DFT results

We ran r2SCAN+rVV10 on HgZnSiS4 [I-4, no. 82] and found that its net magnetic moment μ is 0.00 μB/atom. We ran rev-vdW-DF2 on Ti2N2IBr [Pmmn, no. 59] and found that its net magnetic moment μ is 0.00 μB/atom. When Sb2C6AsF9 [Pm, no. 6] is calculated with r2SCAN+rVV10, the net magnetic moment μ is 0.00 μB/atom. When IrSCl [R3m, no. 160] is calculated with r2SCAN+rVV10, the net magnetic moment μ is 0.00 μB/atom. We ran DFT-PBE on ThCr2Si2-type BaRu2As2 [I4/mmm] and found that its net magnetic moment μ is 0.00 μB/atom. When TcBe2 [P63/mmc, no. 194] is calculated with DFT-PBE, the net magnetic moment μ is 0.00 μB/atom. We ran r2SCAN+D4 on La2SeS2 [Pnma, no. 62] and found that its net magnetic moment μ is 0.00 μB/atom. When PtCuGa [Pnma] is calculated with DFT (r2SCAN), the net magnetic moment μ is 0.00 μB/atom.